{"compound": "lonsdaleite Ge(0001) surface", "system": "16.5 Å slab, dangling bonds saturated with H", "method": "rSCAN", "surface energy relative to the bulk and H2 molecules [J/m²]": 0.272}
{"compound": "Si(001) surface", "system": "15.0 Å slab, dangling bonds saturated with H", "method": "PET-OMat-S (machine-learned potential)", "surface energy relative to the bulk and H2 molecules [J/m²]": 0.382}
{"compound": "SnGeSi", "space_group": "C2/m", "system": "(100) surface, 12.4 Å film, hydrogen-capped", "method": "GGA-PBE", "surface energy relative to the bulk and H2 molecules [J/m²]": 0.353}
{"compound": "diamond (C)", "system": "(111) surface plane, 14.4 Å slab, dangling bonds saturated with H", "method": "LDA", "surface energy relative to the bulk and H2 molecules [J/m²]": -1.065}
{"compound": "zincblende Si0.5Ge0.5(110) surface", "space_group": "F-43m", "system": "4.0 Å slab, dangling bonds saturated with H", "method": "GGA-PBE", "surface energy relative to the bulk and H2 molecules [J/m²]": 0.216}
{"compound": "zincblende Si0.5Sn0.5(110) surface", "system": "8.6 Å slab, dangling bonds saturated with H", "method": "GGA-PBE", "surface energy relative to the bulk and H2 molecules [J/m²]": 0.284}
{"compound": "4H-SiC(10-10) surface", "space_group": "P63mc", "system": "10.7 Å slab, dangling bonds saturated with H", "method": "r²SCAN", "remark": "doubtful: it includes the strain energy of another functional's geometry", "surface energy relative to the bulk and H2 molecules [J/m²]": -0.018}
{"compound": "gray tin (Sn)", "system": "(311) surface plane, 10.0 Å slab, dangling bonds saturated with H", "method": "GGA-PBE", "surface energy relative to the bulk and H2 molecules [J/m²]": 0.574}
{"compound": "Ge4Si", "space_group": "C2/m", "system": "(001) surface, 11.0 Å film, hydrogen-capped", "method": "PET-OMAD-S (machine-learned potential)", "surface energy relative to the bulk and H2 molecules [J/m²]": 0.463}
{"compound": "ordered Ge0.25Si0.75(010) surface", "space_group": "Imm2", "system": "6.4 Å slab, dangling bonds saturated with H", "method": "PET-MAD-S 1.6 (machine-learned potential)", "surface energy relative to the bulk and H2 molecules [J/m²]": 0.261}
{"compound": "SnGe5(010) surface", "space_group": "Imm2", "system": "6.2 Å slab, dangling bonds saturated with H", "method": "PET-OMAD-S (machine-learned potential)", "surface energy relative to the bulk and H2 molecules [J/m²]": 0.321}
{"compound": "Sn2GeSi", "space_group": "R3m", "system": "(11-20) surface, 4.3 Å film, hydrogen-capped", "method": "r²SCAN", "remark": "doubtful: it includes the strain energy of another functional's geometry", "surface energy relative to the bulk and H2 molecules [J/m²]": 0.353}
{"compound": "ordered Ge0.75Si0.25(10-10) surface", "space_group": "P63mc", "system": "10.3 Å slab, dangling bonds saturated with H", "method": "GGA-PBEsol", "surface energy relative to the bulk and H2 molecules [J/m²]": 0.291}
{"compound": "ordered Sn0.5Ge0.5(11-20) surface", "space_group": "R-3m", "system": "4.4 Å slab, dangling bonds saturated with H", "method": "r²SCAN", "remark": "doubtful: it includes the strain energy of another functional's geometry", "surface energy relative to the bulk and H2 molecules [J/m²]": 0.282}